DFT results

Task: estimate the r2SCAN result for a neutral oxygen monovacancy (VO) in monoclinic Y2MoO6 (space group C2/c, No. 15) (8f (0.07, 0.24, 0.58), under oxygen-rich growth conditions).
Answer: formation energy before geometry optimization 6.17 eV and net moment change 2 μB

Task: estimate the r2SCAN result for the vacancy–nitrogen complex (VO–NO) in monoclinic hafnium oxide.
Answer: ΔE relative to the closest pair (lowest found, q = +1, d = 3.56 Å) 0.53 eV, ΔE relative to the closest pair (lowest found, q = +1, d = 4.03 Å) 0.28 eV, ΔE relative to the closest pair (lowest found, q = +1, d = 4.17 Å) 0.43 eV, ΔE relative to the closest pair (lowest found, q = +1, d = 4.26 Å) 0.26 eV, ΔE relative to the closest pair (lowest found, q = +1, d = 4.61 Å) 0.55 eV and ΔE relative to the closest pair (lowest found, q = +1, d = 4.72 Å) 0.58 eV

Q: What does r2SCAN give for a tetragonal Sr3Sc2O6(001) slab (space group I4/mmm, No. 139) (O-terminated, with Sr beneath)?
A: The change in distance of the outermost O atoms from the slab midplane on relaxation is -0.03 angstrom.

Q: What does r2SCAN give for an orthorhombic Ba2PtO3(110) slab (space group Immm, No. 71) (terminated by a half-occupied layer of O, with Ba2PtO2 beneath)?
A: The mean of the two principal surface stresses (tension positive) is 1.0 N/m.

Q: What does r2SCAN give for the (010) surface of ZnBeSe2 (space group Cm) (ending in ZnBeSe2 over ZnBeSe2)?
A: The surface LUMO depth below the bulk conduction band minimum is 0.23 eV and the mean of the two principal surface stresses (tension positive) is 0.4 N/m.

Task: estimate the r2SCAN with HSE06 band edges result for a magnesium dopant on an aluminum site (MgAl) in triclinic Ru3Al2Si3 (space group P-1, No. 2) (2i site, fractional coordinates 0.05, 0.64, 0.27, growth regime where this defect forms most readily).
Answer: formation energy (EF = Eg/2) -0.37 eV

Q: What does HSE06 give for the vacancy–cadmium complex (VN–CdGa) in wurtzite gallium nitride (space group P6_3mc, No. 186)?
A: The total spin moment for q = +2 is 0 μB and the total spin moment for q = 0 is 0 μB.

Task: estimate the r2SCAN with HSE06 band edges result for antisite sulfur on the cadmium sublattice (SCd) in orthorhombic Cd2ZnS3 (space group Imm2, No. 44).
Answer: (+/2+) thermodynamic transition level above the valence band edge 0.14 eV, (+/2+) thermodynamic transition level below the conduction band edge 2.23 eV, (0/+) thermodynamic transition level above the valence band edge 0.58 eV, (0/+) thermodynamic transition level below the conduction band edge 1.79 eV, (2-/0) thermodynamic transition level above the valence band edge 1.93 eV and (2-/0) thermodynamic transition level below the conduction band edge 0.44 eV

Task: estimate the r2SCAN with HSE06 band edges result for Si on V's site in LaV3O9 (space group P21/m) (site 2e at 0.74 0.25 0.35).
Answer: 300 K emission peak width (FWHM) for capture of a CBM electron by the 0 charge state 0.72 eV

Q: What does r2SCAN give for a rhombohedral indium fluoride(01-15) slab (space group R-3c, No. 167) (terminated by a half-occupied layer of In, with F beneath)?
A: The change in distance of the outermost In atoms from the slab midplane on relaxation is -1.88 angstrom.

Q: What does r2SCAN+rVV10 with HSE06 band edges give for monoclinic SrTeSe2 (space group Pm, No. 6)?
A: The n-type Fermi-level limit below the conduction band edge is 0.17 eV.

Q: What does r2SCAN+rVV10 with HSE06 band edges give for a titanium dopant on an indium site (TiIn) in cubic indium arsenide (space group F-43m, No. 216) (at the allowed chemical potentials that minimize its formation energy)?
A: The formation energy (EF = Eg/2) is 1.22 eV.

Q: What does r2SCAN+rVV10 give for Mg5TeSe4 (space group I-4m2)?
A: The atomic volume is 27.4 Å^3/atom.

Q: What does HSE06 give for a layered perovskite calcium pyroniobate(001) slab (space group P2_1, No. 4) (CaO-terminated, with O beneath, from the bulk band edges)?
A: The electron affinity is 2.72 eV.

Q: What does r2SCAN+rVV10 with HSE06 band edges give for Li on Mg's site in MgCd7Te8 (space group F-43m)?
A: The (-/0) thermodynamic transition level above the valence band edge is 0.09 eV and the (-/0) thermodynamic transition level below the conduction band edge is 1.67 eV.

Task: estimate the r2SCAN result for a tetragonal Al2GeSe(110) slab (space group I-42d, No. 122) (Al2GeSe-terminated, with Al2GeSe beneath).
Answer: γ_surf 0.73 J m⁻²

Task: estimate the HSE06 result for a monoclinic Bi2InS4Cl(001) slab (space group C2/m, No. 12) (terminated by a half-occupied layer of Cl, with S beneath, from the bulk band edges).
Answer: electron affinity 5.09 eV

Task: estimate the r2SCAN with HSE06 band edges result for a lithium dopant on a zinc site (LiZn) in monoclinic silver zinc phosphate (space group P2_1/c, No. 14) (remark: further charges may be stable).
Answer: number of unpaired electrons per defect of charge 0 1 and number of unpaired electrons per defect of charge -1 0.00

Q: What does r2SCAN with HSE06 band edges give for a fluorine monovacancy (VF) in cubic BaSr3F8 (space group Pm-3m, No. 221)?
A: The (0/+) thermodynamic transition level above the valence band edge is 6.88 eV, the (0/+) thermodynamic transition level below the conduction band edge is 1.74 eV, the (-/0) thermodynamic transition level above the valence band edge is 8.25 eV and the (-/0) thermodynamic transition level below the conduction band edge is 0.38 eV.

Q: What does r2SCAN with HSE06 band edges give for a manganese dopant on a gallium site (MnGa) in tetragonal Ga2SiS (space group I-42d, No. 122)?
A: The emission FWHM at 300 K for hole capture in charge state -1 is 0.21 eV.

Q: What does r2SCAN+rVV10 give for the Mg–Y antisite pair in cubic Y2MgSe4 (space group Fd-3m, No. 227) (charge: 0)?
A: The ΔE for site exchange of a nearby atom pair is 1.12 eV.

Task: estimate the r2SCAN+rVV10 result for a monoclinic C14H10AgN5O3S2(001) slab (space group P2/c, No. 13) (O-terminated, with AgNO beneath and, on the other side, H-terminated, with N beneath).
Answer: γ_avg 0.42 J m⁻², energy of filled surface states above the top of the valence band 0.34 eV and isotropic part of the mean tensile surface stress 0.1 N/m

Task: estimate the HSE06 result for O vacancy in ScGeSbO6 (space group P42nm) (site 4c at 0.21 0.21 0.83) (remark: further charges may be stable).
Answer: (0/2+) thermodynamic transition level above the valence band edge 2.06 eV and (0/2+) thermodynamic transition level below the conduction band edge 1.73 eV

Task: estimate the r2SCAN+rVV10 with HSE06 band edges result for a carbon dopant on an arsenic site (CAs) in orthorhombic Ca2MgAs2 (space group Cmc2_1, No. 36) (Wyckoff position 4a (0, 0.18, 0.75)) (remark: further charges may be stable).
Answer: ZPL (e⁻ capture at q = 0) 1.37 eV, Franck–Condon shift for electron capture at charge 0 0.35 eV, average phonon energy ⟨ħω⟩ for electron trapping at a defect of charge 0 26 meV, lower bound on the HR factor for electron capture at charge 0 13.4, classical barrier for nonradiative electron capture in the 0 charge state 0.73 eV and emission peak energy for radiative electron capture in charge state 0 1.01 eV

Q: What does r2SCAN with HSE06 band edges give for Li on Zn's site in MgZn3S4 (space group P-43m) (remark: further charges may be stable)?
A: The ZPL (e⁻ capture at q = 0) is 3.07 eV, the Franck–Condon shift for electron capture at charge 0 is 0.62 eV, the average phonon energy ⟨ħω⟩ for electron trapping at a defect of charge 0 is 30 meV, the lower bound on the HR factor for electron capture at charge 0 is 20.6, the classical barrier for nonradiative electron capture in the 0 charge state is 2.43 eV and the emission peak energy for radiative electron capture in charge state 0 is 2.45 eV.

Q: What does r2SCAN+rVV10 give for an orthorhombic Ba2InSbSe5(010) slab (space group Cmc2_1, No. 36) (Se-terminated, with Se beneath)?
A: The change in distance of the outermost Se atoms from the slab midplane on relaxation is -0.03 angstrom.

Task: estimate the r2SCAN result for a disordered solid solution of Sc0.75Mg0.25Pd3 (space group Pm-3m, No. 221).
Answer: average Sc–Pd nearest-neighbor distance 2.80 angstrom and average Mg–Pd nearest-neighbor distance 2.80 angstrom

Q: What does r2SCAN with HSE06 band edges give for an oxygen monovacancy (VO) in orthorhombic magnesium selenate (space group Cmcm, No. 63) (Wyckoff position 8f (0, 0.24, 0.04)) (remark: further charges may be stable)?
A: The (0/+) thermodynamic transition level above the valence band edge is 0.93 eV.

Task: estimate the r2SCAN+rVV10 result for monoclinic ZnIn2F4 (space group P2_1/m, No. 11).
Answer: NN Zn–F separation 1.87 angstrom and NN In–F separation 2.39 angstrom

Task: estimate the HSE06 result for a monoclinic AgRu(SO4)2(001) slab (space group C2/m, No. 12) (terminated by a half-occupied layer of Ag, with O beneath, from the bulk band edges).
Answer: E_vac − E_VBM 6.00 eV

Task: estimate the r2SCAN with HSE06 band edges result for a gallium monovacancy (VGa) in monoclinic Pr4Ga2O9 (space group P2_1/c, No. 14) (crystallographic site 4e, x/a = 0.28, y/b = 0.69, z/c = 0.87) (remark: further charges may be stable; 4f levels left out).
Answer: (0/+) thermodynamic transition level above the valence band edge 1.44 eV, (0/+) thermodynamic transition level below the conduction band edge 3.71 eV, (3-/0) thermodynamic transition level above the valence band edge 2.35 eV and (3-/0) thermodynamic transition level below the conduction band edge 2.81 eV

Q: What does r2SCAN with HSE06 band edges give for a germanium dopant on an antimony site (GeSb) in half-Heusler ScPtSb?
A: The (-/0) thermodynamic transition level above the valence band edge is 0.02 eV and the (-/0) thermodynamic transition level below the conduction band edge is 0.92 eV.